Calculated properties

1. Zn5TeSe4 (I-4m2), (1110) face, top layer Zn5TeSe4, then Zn5TeSe4, from the bulk band edges: HSE06 E_vac − E_CBM 3.87 eV
2. Na2ZnS2 (Ibam), (010) face, top layer Na, then S, from the bulk band edges: HSE06 E_vac − E_CBM 1.82 eV
3. BeP2 (beryllium diphosphide) (P41212), (111) face, top layer BeP2, then 3 P, from the bulk band edges: r2SCAN E_vac − E_CBM 4.30 eV
4. Gd3ScO6 (R-3), (10-11) face, top layer half a plane of Gd, then O, from the bulk band edges: r2SCAN E_vac − E_CBM 0.64 eV